Calculated properties

[r²SCAN] NdMgGa [P6̄2m], (101̄0)-oriented surface, terminated by Ga over Nd: work function = 3.6 eV
[r²SCAN+rVV10] C₁₀H₈O₆Zn [C2/c], (111̄)-oriented surface, terminated by O (out of CO) over a half layer of H, a half layer of H, H, H, C (out of CO) and C: tensile surface stress averaged over directions = 0.1 N/m
[r²SCAN] Ba₄Nb₂O₉ [P6₃/m]: calculated least direct gap = 4.12 eV
[r²SCAN with HSE06 band edges] perovskite SrGeO₃, O monovacancy (remark: further charges may be stable; The perfect crystal gains by a distortion that a defect or a carrier set off in another calculation, so it is probably unstable at 0 K, and these numbers are for the undistorted form): transition level above valence band (+2/+1) = 1.98 eV, transition level below conduction band (+2/+1) = 0.02 eV, transition level above valence band (+1/0) = 2.00 eV, transition level below conduction band (+1/0) = 0.01 eV
[r²SCAN] antiperovskite Fe₃NiN, (110)-oriented surface, terminated by a half layer of Fe over FeNiN: outer atoms move out from slab middle (Fe) = -0.52 Å
[r²SCAN with HSE06 band edges] Mg₂HgS₃ [Fdd2], Al replacing Mg, at (0, 0, 0), Wyckoff 8a (remark: further charges may be stable): unpaired electrons (charge +1) = 0.00, unpaired electrons (charge 0) = 1
[HSE06] zinc blende BN, Ga diffusing interstitially, +1 charge state: migration barrier (in all three dimensions) = 5.46 eV
[r²SCAN+rVV10] Ge4Se3S [P-1], (1-12) surface, ending in SeS over 2 Se and 4 Ge, from the bulk band edges: electron affinity = 4.2 eV
[r²SCAN with HSE06 band edges] Y₄GeO₈ [Pnma], Mg replacing Y, position 8d, fractional coordinates 0.1, 0.01, 0.53, growth limit with the lowest E_form for this defect: formation energy with Fermi level in mid gap = 0.56 eV
[r²SCAN+U] Cs4KLiFe2F12 [R-3m], neutral Cs vacancy, site 6c at 0 0 0.29, Cs-rich: defect formation energy = 6.4 eV
[r²SCAN+rVV10] Nb₂PtSe₇ [C2/m]: energy of formation = -0.7 eV/atom
[r²SCAN with HSE06 band edges] Cu₃AsS₄ [Pmn2₁], native As interstitial, under the most favorable growth conditions for the defect (remark: further charges may be stable): formation energy with Fermi level in mid gap = 2.99 eV
[r²SCAN with HSE06 band edges] Ag₂MgSiSe₃S [Cm], Se monovacancy, 2a site at x = 0.66, y = 0, z = 0.25, growth conditions giving the lowest defect formation energy: formation energy with Fermi level in mid gap = 1.93 eV
[HSE06 on a learned potential's paths] BiInO3 [Pna21], O migration by the vacancy mechanism, charge: -2, path: the easiest: migration barrier = 0.49 eV
[r²SCAN] Si, substitutional Bi adjacent to substitutional Sb: transition level above valence band (+2/+1) = 0.46 eV, transition level above valence band (+1/0) = 0.68 eV
[r²SCAN with HSE06 band edges] LiAsF₆ [R3̄], O replacing F: transition level above valence band (+1/0) = 1.93 eV, transition level below conduction band (+1/0) = 6.44 eV, transition level above valence band (0/-1) = 4.96 eV, transition level below conduction band (0/-1) = 3.41 eV
[r²SCAN] monoclinic HfO₂ [P2₁/c], In replacing Hf adjacent to an O monovacancy: metastable transition level above valence band (+1/0) = 2.96 eV, metastable transition level above valence band (0/-1) = 2.53 eV
[HSE06] CuCo₄GaS₈ [F4̄3m], (110)-oriented surface, terminated by a half layer of S over CuCo₂GaS₄, from the bulk band edges: ionization energy = 6.8 eV
[r²SCAN] Mn₃RhSe₆ [R3], (0001)-oriented surface, terminated by Mn over 3 Se and Rh: work function = 5.8 eV
[HSE06] sulvanite Cu3NbS4 [P-43m], (100) surface, ending in half a plane of Cu over 2 S, from the bulk band edges: ionization energy = 5.3 eV
[r²SCAN] LuNiO3 [P21/c], (010) surface, ending in 2 O over Lu, from the bulk band edges: electron affinity = 5.5 eV
[HSE06] HgBeSe₂ [Pna2₁], native Hg interstitial: transition level above valence band (+2/+1) = 1.52 eV, transition level below conduction band (+2/+1) = 0.40 eV, transition level above valence band (+1/0) = 1.61 eV, transition level below conduction band (+1/0) = 0.31 eV
[HSE06] Ba₂ZnO₃ [C2/c], Cr replacing Zn: transition level above valence band (0/-1) = 3.76 eV, transition level below conduction band (0/-1) = 0.65 eV, transition level above valence band (-1/-2) = 4.12 eV, transition level below conduction band (-1/-2) = 0.28 eV
[r²SCAN+U] LiMnPO₄ [Cmcm], (010)-oriented surface, terminated by a half layer of O over Li: empty surface states below conduction bottom = 0.53 eV, tensile surface stress averaged over directions = 2.4 N/m